Computed values

[LDA] Ag2CuSn (space group #187), at 12 GPa: DOS near EF (about ±0.2 eV) = 0.286 states/eV per atom
[HSE06@PBE] YB3O6 (space group #72), +2.4% biaxial strain in the (100) plane: calculated E_gap = 6.94 eV